DFT results

According to PET-OMat-S (machine-learned potential), PrFeGe2 [Cmcm, #63] has a volume of 19.3 Å³/atom.

According to PET-OMAD-S (machine-learned potential), K2AlInSb2 [P21/m, #11] (4/4 SL) has a volume of 33.8 Å³/atom.

According to DFT-PBEsol, TiNb2Mo3 [Cmmm] has a volume of 15.9 Å³/atom.

At the DFT (r2SCAN) level, AuAg [R-3m, #166] shows a volume of 17.4 Å³/atom.

At the HISS level, Ta2NbMo3 [R-3m, #166] shows a volume of 17.1 Å³/atom.

According to DFT (r2SCAN), Co4Fe2AlGa [Pmmn, #59] (2/2 SL) has a volume of 11.4 Å³/atom.

According to DFT (r2SCAN), Ga2B2P3Sb [P3m1, #156] has a volume of 17.8 Å³/atom.

At the DFT (r2SCAN) level, GeSc2S2Te2 [Imm2, #44] shows a volume of 25.2 Å³/atom.